First-principles data

1. monoclinic ZrO2 (space group P21/c), Al on Zr's site next to N on O's site, charge +3, spin 1/2, on the O site with 3 Zr at a mean 2.09 Å, about C1 symmetry, nucleus: Zr with 7 O at 2.03 to 2.40 Å, 3.38 Å from the atom with the most spin: HSE06 ⁹¹Zr quadrupole coupling constant C$_{Q}$ -40.8 MHz, EFG asymmetry parameter η 0.60, integrated spin magnetization in the atom's Voronoi volume 0.005 electrons, s-orbital spin population in the atom's PAW sphere 0.001 electrons, integrated d spin density inside the atomic PAW sphere 0.002 electrons
2. ordered Hf$_{0.5}$Zr$_{0.5}$O$_{2}$ (space group Pc), substitutional gold impurity at the hafnium site (Au$_{Hf}$), polar orthorhombic phase, Hf and Zr in alternate (001) planes, charge -2, spin 1/2, about C1 symmetry, nucleus: Zr with 7 O at 2.05 to 2.23 Å, 3.44 Å from the atom with the most spin: r2SCAN on HSE06 geometries (remark: not checked against measurements) ⁹¹Zr quadrupole coupling constant C$_{Q}$ -20.7 MHz
3. zircon (ZrSiO$_{4}$), vacancy-aluminum pair (V$_{O}$–Al$_{Si}$), charge +2, spin 1/2, about C1 symmetry, nucleus: Zr with 8 O at 2.11 to 2.31 Å, 2.18 Å from the atom with the most spin: PBEsol on HSE06 geometries ⁹¹Zr quadrupole coupling constant C$_{Q}$ -22.7 MHz, integrated spin magnetization in the atom's Voronoi volume -0.011 electrons